First-principles data

cleavage of the Si–C bond in Si(OSiH3)(OH)2-CH3, a molecular model of low-k organosilicate glass, by aqueous H3PO4, explicit solvation +3 H2O, 1 M etchant, an alternative to the best path found, dissociative by ωB97M-V/C-PCM//B3LYP-D4 (remark: this method missed its lab check; rough, as a constrained structure stands in for a saddle) => maximum Gibbs energy rise from the reactants or any minimum to a later transition state at 25 °C 184.8 kJ/mol
rupture of the silicon–carbon bond of the low-k organosilicate model compound Si(OH)3-CH3 by the OH⁻ anion in an aqueous medium, microsolvated by 2 extra waters, 1 mol/L etchant, associative route by r2SCAN-D4/SMD//B3LYP-D4 (remark: this method missed its lab check; B3LYP-D4 and ωB97M-V disagree, so the saddle may be misplaced) => maximum Gibbs energy rise from the reactants or any minimum to a later transition state at 25 °C 126.9 kJ/mol, log10 of the reaction rate per bond in 1/s from the Eyring equation at 25 °C with 1 M etchant -9.4
reaction of H3PO4 with WO2(OH)–OWO2OH (model compound for WO3) that cleaves the W–O linkage in aqueous solution, plus 2 explicit H2O, etchant conc. 1 M, route beginning with attachment of the incoming group to the metal by PBE0-D3(BJ)/SMD//B3LYP-D4 (remark: this method missed its lab check; the metal has fewer neighbors than in many solids, so may react far more easily than its film; the metal may hold too few waters; ωB97M-V's barriers on metals are below measured ones; forms with a further bridge, which can be much lower, were left out) => effective activation Gibbs energy at 25 °C (maximum rise above the lowest preceding minimum, reactants and off-path minima included) 25.0 kJ/mol, log10 of the reaction rate per bond in 1/s from the Eyring equation at 25 °C with 1 M etchant 8.4
aqueous cleavage of the Si-C bond of SiF3-CF3 (a cluster model of a low-k film, as made or after a plasma) by HF2⁻, microsolvated by 3 extra waters, 1 mol/L etchant, associative route by r2SCAN-D4/SMD//B3LYP-D4 (remark: this method missed its lab check) => maximum Gibbs energy rise from the reactants or any minimum to a later transition state at 25 °C 103.8 kJ/mol, log10 of the reaction rate per bond in 1/s from the Eyring equation at 25 °C with 1 M etchant -5.4
In(OH)2(H2O)–AsH2 + H3O⁺(aq) (In–As acid hydrolysis, InAs cluster model), no added explicit waters, c(etchant) = 1 mol dm⁻³, via hydrolysis by ωB97M-V/SMD//B3LYP-D4 (remark: this method missed its lab check; the metal has fewer neighbors than in many solids, so may react far more easily than its film; the metal may hold too few waters; with so few waters the barrier may be far off; ωB97M-V's barriers on metals are below measured ones) => maximum Gibbs energy rise from the reactants or any minimum to a later transition state at 25 °C 124.6 kJ/mol, log10 of the reaction rate per bond in 1/s from the Eyring equation at 25 °C with 1 M etchant -9.0
aqueous cleavage of the Si-O bond of Si(OH)3-OGe(OH)3 (a cluster model of SiGe's oxide) by HF with HCl, 1 M pre-complexed etchant, +3 explicit H2O, associative route by LC-ωPBE-D3(BJ)/SMD//B3LYP-D4 (remark: this method missed its lab check) => maximum Gibbs energy rise from the reactants or any minimum to a later transition state at 25 °C 59.6 kJ/mol, log10 of the per-bond transition state theory rate in s⁻¹ at 25 °C with 1 M preformed etchant complex 2.4
Ge–Ge oxidation by H2O2(aq) in the GeH2(GeH3)-GeH3 cluster model of Ge, without additional explicit water molecules, one-step (concerted) oxidation, etchant at 1 M by ωB97M-V/SMD//B3LYP-D4 (remark: this method missed its lab check; a closed shell was kept, though an open one is lower; B3LYP-D4 and ωB97M-V disagree, so the saddle may be misplaced; probably too high, as this functional overestimates saddles with a long O-O bond; ωB97M-V's barriers for Ge and SiGe are far above those from measured etch rates) => maximum Gibbs energy rise from the reactants or any minimum to a later transition state at 25 °C 188.6 kJ/mol, log10 of the reaction rate per bond in 1/s from the Eyring equation at 25 °C with 1 M etchant -20.3, base-10 logarithm of the second-order rate constant per bond in L/(mol·s) from the Eyring equation at 25 °C and infinite dilution -20.3
Ge–O bond cleavage in GeH(SiH3)2-OH (a cluster model of SiGe) by F⁻ in aqueous solution, microsolvated by 3 extra waters, 1 mol/L etchant, associative route by ωB97M-V/SMD//B3LYP-D4 (remark: this method missed its lab check; rough, as its top isn't a saddle) => maximum Gibbs energy rise from the reactants or any minimum to a later transition state at 25 °C 87.5 kJ/mol, log10 of the reaction rate per bond in 1/s from the Eyring equation at 25 °C with 1 M etchant -2.5, base-10 logarithm of the second-order rate constant per bond in L/(mol·s) from the Eyring equation at 25 °C and infinite dilution -2.5
HF2⁻-induced splitting of Si(OSiH3)F2-OSiH3 (SiO2 model cluster) at its Si–O bond under aqueous conditions, 6 additional explicit waters, etchant concentration 1 mol/L, associative mechanism, alternative to the lowest-energy path located by r2SCAN-D4/SMD//B3LYP-D4 (remark: this method missed its lab check) => maximum Gibbs energy rise from the reactants or any minimum to a later transition state at 25 °C 30.2 kJ/mol
Si–H bond cleavage in Si(SiH3)3-H (Si cluster model) by H2O in aqueous solution, +2 explicit H2O, pure H2O, direct, no adduct by LC-ωPBE-D3(BJ)/SMD//B3LYP-D4 (remark: this method missed its lab check) => maximum Gibbs energy rise from the reactants or any minimum to a later transition state at 25 °C 163.0 kJ/mol, log10(k_Eyring/s⁻¹) per bond at 25 °C in pure water -15.8
the aqueous cleavage of the Si-O bond of SiF-O at a bridgehead of the cage Si(OSiH2O)3SiH (a cluster model of SiO2) by F⁻, 3 further explicit waters, etchant at 1 mol/L, an alternative to the lowest path found, associative path by ωB97M-V/SMD//B3LYP-D4 (remark: this method missed its lab check) => maximum Gibbs energy rise from the reactants or any minimum to a later transition state at 25 °C 54.0 kJ/mol
the aqueous cleavage of the Ge-Si bond of Ge(SiH3)(OH)2-SiH3 (a cluster model of SiGe) by water, 1 further explicit water, in pure water, direct path with no adduct by LC-ωPBE-D3(BJ)/SMD//B3LYP-D4 (remark: this method missed its lab check; ωB97M-V's barriers for Ge and SiGe are far above those from measured etch rates) => maximum Gibbs energy rise from the reactants or any minimum to a later transition state at 25 °C 178.0 kJ/mol, log10(k_Eyring/s⁻¹) per bond at 25 °C in pure water -18.4